Crystal; Space group; Method; Result
MoSbO₄; Pna2₁; r2SCAN+U; bulk elastic modulus 76 GPa
RbCoO₂; C2/c; r2SCAN+U; "highest magnetic moment on any atom 2.73 μB; saturation magnetisation μ_0M_s 0.14 T; min(E_non-FM) − EFM -246 meV per magnetic atom"
ScIn₃S₆; P2₁/m; r2SCAN+rVV10; calculated Eg^dir 1.74 eV
Sc₂TiSi; I4̄; r²SCAN; E_f -0.5 eV atom⁻¹